We ran rev-vdW-DF2 on the surface reaction CH2C(C)CH* → CH2CC* + CH* on the N termination of ε-phase TaN(10-11) and found that its d(C–C) at the saddle point for the bond being cleaved is 2.04 Å, its transition-state imaginary-mode wavenumber with immobile slab atoms, sign dropped is 334 cm-1, its Bader charge on the adsorbate in the transition state (net) is -1.19 e and its ZPVE correction to the forward barrier height is -0.09 eV.

When cyclo[C(CH2CH3)(SiH)CHCHCHCH]* → cyclo[C(CH2CH3)(Si)CHCHCHCH]* + H* on the Si-terminated (111) surface of NiSi2 is calculated with harmonic transition-state theory on optB88-vdW//rev-vdW-DF2 (remark: the same calculation in rev-vdW-DF2 missed its lab check on barriers), the log10 k_fwd (s⁻¹) at 200 °C is 3.9, the log10 k_fwd (s⁻¹) at 300 °C is 5.7, the log10 k_fwd (s⁻¹) at 400 °C is 7.0 and the log10(k_rev/s⁻¹) at 300 °C, per site at unit coverages is 6.7.

We ran rev-vdW-DF2 on C2H5 adsorbed on Ir(211) and found that its shortest C-Ir distance (adsorbate C, surface Ir) is 2.10 Å, its shortest H-Ir distance (adsorbate H, surface Ir) is 1.84 Å, its longest intra-adsorbate C-H bond length is 1.21 Å and its d_C–C of the adsorbed species is 1.52 Å.

We ran HSE06 on W on Hf's site in HfZrO4 (P-1) (an ordered alloy) and found that its d_min(W–O), q = -1 is 2.04 Å, its displacement of W from the lattice site in charge state -1 is 0.11 Å, its d_min(W–O), q = -2 is 2.11 Å and its displacement of W from the lattice site in charge state -2 is 0.18 Å.

We ran transition-state theory on HSE06-D3(BJ)//r2SCAN+rVV10 on aniline adsorbed on a-SiO2 with a Si-CH3 coverage of 4.1 nm⁻² (surface cell area 1.45 nm², p = 10 Pa) (remark: not checked against measurements; one patch of a glass that a learned potential made; the slab may have a lower form) and found that its common logarithm of the fraction of sites occupied by the intact molecule at equilibrium at 250 °C, disregarding reactions is -4.7.

When the nearest metal to an H on metal at an O vacancy holding one H (charge +1) in a-In–Ga–Zn–O with cation ratio In:Ga:Zn = 10:1:1 is calculated with HSE06 ΔSCF on r2SCAN geometries (remark: not checked against measurements; a learned potential made the glass), the 1-sigma scatter of the In 3d core-electron binding energy shift (ΔCEBE) across 11 sites where the atom concerned is indium is 0.19 eV.

We ran harmonic transition-state theory on rev-vdW-DF2 on cyclo[CH2CHCHCHCHCH](ad) → C6H6(ad) + H(ad) on tungsten (110) (remark: this method missed its lab check on barriers) and found that its log10 k_fwd (s⁻¹) at 200 °C is 13.0, its log10 k_fwd (s⁻¹) at 300 °C is 13.0, its log10 k_fwd (s⁻¹) at 400 °C is 13.0 and its log10(k_rev/s⁻¹) at 300 °C, per site at unit coverages is 4.6.

When the gas-phase reaction AsMeCl2 → AsCl2 + Me is calculated with a collision-limit estimate on CCSD(T)//PBE0-D3(BJ) (remark: not checked against measurements), the log10 of an upper bound on the high-pressure rate constant in s⁻¹ at 200 °C is -10.8, the log10 of an upper bound on the high-pressure rate constant in s⁻¹ at 300 °C is -5.7 and the log10 of an upper bound on the high-pressure rate constant in s⁻¹ at 400 °C is -2.2.

We ran rev-vdW-DF2 on the reaction TiCpCl2* → TiCpCl* + Cl* on Si-terminated C49-TiSi2(021) (axes a < c < b) (remark: a much lower path may exist) and found that its TS Ti···Cl distance (bond cleavage) is 3.03 Å, its transition-state imaginary-mode wavenumber with immobile slab atoms, sign dropped is 55 cm-1, its Bader charge on the adsorbate in the transition state (net) is -0.49 e and its ZPVE correction to the forward barrier height is -0.02 eV.

We ran transition-state theory with Eckart tunneling on r2SCAN-D4//ωB97X-D3(BJ) on the gas-phase ligand exchange Ir(CH2CHCH2)(CO)3 + BH3 → IrH(CO)3 + BH2CH2CHCH2 (remark: not checked against measurements; a lower saddle may exist) and found that its log10 k at 100 °C (high-pressure limit, k in cm³ molecule⁻¹ s⁻¹) is -16.5, its log10 k at 200 °C (high-pressure limit, k in cm³ molecule⁻¹ s⁻¹) is -15.6, its log10 k at 300 °C (high-pressure limit, k in cm³ molecule⁻¹ s⁻¹) is -14.9 and its log10 k at 400 °C (high-pressure limit, k in cm³ molecule⁻¹ s⁻¹) is -14.4.

When a polar o-phase (Pca21) HfO2 (001) film with 6 layers of metal ions and vacuum on both sides (polar axis [001], (1×2) surface cell of 52 Å² with 2 × (OH⁻ adsorbed on the P+ surface, H⁺ on the P− surface) and 1 Ca_Hf + 1 V_O, dopants at the slab center) is calculated with one-shot HSE06 on r2SCAN+rVV10 orbitals and geometries (remark: not checked against measurements), the solution energy (taking up rock-salt CaO and giving off monoclinic HfO2) is -0.286 eV per Ca.

We ran PBEsol on HSE06 geometries on an Al–vacancy defect pair (Al_{Si}–Va_{O}) in sinoite (Si2N2O) (charge 0, spin 1/2, about C1 symmetry, nucleus: N with 3 Si at 1.71 to 1.74 Å, 1.71 Å from the atom with the most spin, the highest in isotropic coupling's size of 3 such) (remark: this charge is never the stable one) and found that its ¹⁴N Fermi contact hyperfine constant is 21.8 MHz, its ¹⁴N anisotropic hyperfine constant b (A∥ = a + 2b) is 3.30 MHz, its e²Qq/h (¹⁴N) is -2.11 MHz and its net spin within the atom's Voronoi cell is 0.068 electrons.

When Sn_Ta in a-TaC (arithmetic mean over sites) is calculated with r²SCAN (remark: not checked against measurements; a learned potential made the glass), the E_sub (vs. bulk Sn and bulk Ta) is 3.91 eV.

When a Cu monomer on Mg(0001) is calculated with transition-state theory on RPBE with r2SCAN+rVV10's prefactor (remark: the same calculation in r2SCAN+rVV10 missed its lab check on barriers; only a scale, as the barrier is under 3 kT), the per-path rate constant for hopping in the lowest-barrier direction at 25 °C is 7e+11 s⁻¹, the per-path rate constant for hopping in the lowest-barrier direction at 100 °C is 8.7e+11 s⁻¹, the per-path rate constant for hopping in the lowest-barrier direction at 250 °C is 1.1e+12 s⁻¹ and the per-path rate constant for hopping in the lowest-barrier direction at 400 °C is 1.3e+12 s⁻¹.

We ran PBE0-D3(BJ)/SMD//B3LYP-D4 on the H2PO4⁻-induced splitting of the Si–N bond of the water-solvated silicon nitride cluster Si(NH2)2F-NHSiH3 (3 additional explicit water molecules, 1 M etchant, associative mechanism) (remark: this method missed its lab check; a structure keeps a stray imaginary mode) and found that its G_rel of the product complex (25 °C, reference: infinitely separated reactants) is -50.4 kJ/mol.

When the reaction CoBr(CO)2(g) → CoBr(CO)(g) + CO(g) is calculated with CCSD(T)//ωB97X-D3(BJ) (remark: not checked against measurements), the energy required to break the bond at T = 0 K is 0.99 eV.

We ran PBE0-D3(BJ) on gaseous [V(NH2)4]2 (remark: a ground state's spin is unsure) and found that its shortest centre–ligand V–N bond length is 1.856 Å, its longest V-N bond length, centre to ligand is 2.174 Å, its intrinsic atomic orbital charge on the central V is 1.39 e, its Bader charge of the central V atom is 2.05 e and its d(M···M), M = central atom is 3.172 Å.

When the reaction O-H* + Hf(OtBu)4 → O-Hf(OtBu)3* + tBuOH (Hf(OtBu)4 = tetrakis(tert-butoxo)hafnium) at a full inhibitor layer of acetylacetone (enol) (bound by Hacac + OH* → C5H7O2* + H2O; 3.3 per nm²) on amorphous HfO2 with 6.7 OH/nm² (surface cell area 1.19 nm², p = 10 Pa) is calculated with transition-state theory on optB88-vdW//r2SCAN+rVV10 (remark: not checked against measurements; crowded by its periodic images; from a constrained structure, not a true saddle; one patch of a glass that a learned potential made; the final products' energy is unknown; with estimated vibrations), the log10 of the net rate per site in s⁻¹ at 150 °C, for this reaction in the absence of competing ones is -43.9, the log10 of the net rate per site in s⁻¹ at 250 °C, for this reaction in the absence of competing ones is -37.0 and the log10 of the net rate per site in s⁻¹ at 350 °C, for this reaction in the absence of competing ones is -32.4.

We ran r2SCAN+rVV10 on a restructured β-Ga2O3(010) surface, fluorinated with terminal and bridge-bonded F, onto which 0.7 HF per nm² have been adsorbed (simulation cell with a 1.37 nm² cross-section parallel to the surface) (remark: a rebuilt layer, which a real surface needn't reach; from a provisional projection) and found that its average ICOHP of intact back bonds to F and O before modification, for surface Ga that bonds to 1 added F is -4.28 eV and its ICOHP averaged over the intact back bonds from surface Ga carrying 1 added F to its F and O neighbors, after modification is -3.19 eV.

When H2* → 2 H* on CO-precovered Ru(0001) (9.8 CO/nm²) (1.02 nm² of surface per periodic cell) is calculated with RPBE//rev-vdW-DF2, the energy barrier for the surface reaction from the adsorbed initial state is 0.08 eV, the reverse reaction barrier with respect to separately adsorbed products is 0.66 eV, the energy of the activated complex relative to the reactant in the gas phase is 0.11 eV and the difference in gas-referenced transition-state energy between the covered and clean surfaces (covered − clean) is 0.35 eV.

We ran r2SCAN + SOC + Boltzmann transport with a constant mean free path on Ta6Zn7 (R-3m, rhombohedral) (structure optimized with r2SCAN) (remark: the same calculation in r2SCAN missed its lab check) and found that its apparent carrier concentration from the magnitude of the mean Hall coefficient at 295 K is 0.590 ×10²² cm⁻³ and its μ_H/λ at 295 K (mean free path λ in nm) is 3.23 cm²/Vs.

When near-interfacial H_i defect in an a-Al2O3/a-InGa3Zn2O8 stack (on the a-Al2O3 side, 4.1 Å from interface 2, bonds: 1 O at charge +1, 2 Al at charge -1) is calculated with HSE06 (remark: one site in one model; one charge is only metastable; its depth differs with its charge; this method missed its lab check), the +1/-1 trap level above the valence band edge of amorphous InGa3Zn2O8 is 3.65 eV, the trap depth below the conduction band of amorphous InGa3Zn2O8, +1/-1 transition is -0.78 eV, the +1/-1 trap level above the valence band edge of amorphous Al2O3 is 3.34 eV and the trap depth below the conduction band of amorphous Al2O3, +1/-1 transition is 2.10 eV.

When gaseous AlH3(OH2) (name: aquatrihydridoaluminium) is calculated with ωB97M-V//ωB97X-D3(BJ) (remark: not checked against measurements), the vertical IE is 10.23 eV and the adiabatic ionization potential is 9.04 eV.

When the gas-phase dissociation Mo(CO)3(PH3) → Mo(CO)3 + PH3 is calculated with r2SCAN-D4//ωB97X-D3(BJ) (remark: not checked against measurements), the energy required to break the bond at T = 0 K is 1.28 eV.

When the etch step *Al + *OH + HBr(g) → *Al-Br + H2O(g) (HBr turning OH into H2O) on hydroxylated α-Al2O3(1-102), with 4.1 terminal OH and 4.1 bridging OH per nm² (simulation cell with a 1.22 nm² cross-section parallel to the surface) is calculated with r2SCAN+rVV10 (remark: not checked against measurements; a better way to the gas may need less), the product desorption energy is 1.60 eV.

We ran r2SCAN-D4//ωB97X-D3(BJ) on gaseous WF3Cl⁻ (doublet, anion of: chlorotrifluorotungsten) and found that its ΔE_elec (quartet − doublet) is 0.07 eV.

When S at the coherent Cu(111)–2 ML h-BN interface (areal solute density 1/0.66 nm⁻², commensurate 1:1 surface cells, θ = 0°, ε(BN) = 0.7%, 0.7%) is calculated with rev-vdW-DF2 (remark: not checked against measurements; an idealized interface, with no sites tried inside the BN), the segregation energy at the most stable site, relative to a substitutional site in bulk Cu (negative = favorable segregation) is -1.27 eV.

We ran PBE0-D3(BJ) on the gas-phase reaction Al(OtBu)3 → Al(OH)(OtBu)2 + Me2C=CH2 and found that its imaginary frequency of the transition state (absolute value) is 1628 cm-1, its C···H separation in the TS structure for the bond undergoing scission is 1.282 Å, its O···C separation in the TS structure for the bond undergoing scission is 2.112 Å and its d(O-H) of the forming bond in the transition state is 1.362 Å.

We ran r2SCAN+rVV10//rev-vdW-DF2 on the surface reaction NH(ads) → H(ads) + N(ads) on Mo(111) (remark: not checked against measurements) and found that its reaction energy with each species adsorbed separately is -0.41 eV.

We ran r2SCAN (VASP) on Al substituting for Ga at the (110) antiphase boundary in GaP (F-43m, cubic) (laterally shifted from the ideal geometry, q = 0, referenced to the corresponding bulk site) (remark: not checked against measurements) and found that its E_site at d = 0.9 Å from the fault center (neighbors: 3 P, 1 Ga) is 0.329 eV, its E_seg (2.9 Å from the fault midplane, coordinated by 4 P) is 0.012 eV, its E_seg (4.9 Å from the fault midplane, coordinated by 4 P) is 0.003 eV and its E_seg (6.8 Å from the fault midplane, coordinated by 4 P) is 0.000 eV.

We ran ωB97M(2)//PBE0-D3(BJ) on the gas-phase reaction AuCl(CNMe) → AuCl + CNMe (CNMe: methyl isocyanide) (remark: this method missed its lab check) and found that its enthalpy of bond dissociation at 298 K is 266.7 kJ/mol.

We ran LAK on r2SCAN geometries on a Ga atom (bonded to 5 O; 3.59 Å from the defect) at interstitial H (charge -1; as H on metal; nearest metals Ga at 1.7 Å, In at 2.3 Å, Ga at 2.5 Å, Ga at 2.6 Å and Zn at 3.1 Å) in a-InGaZnO4 (cooling rate 270 K/ps) (remark: such values missed their lab check; a learned potential made the glass; usually not the lowest form at this charge) and found that its ⁷¹Ga quadrupolar coupling constant C_Q is 15.5 MHz.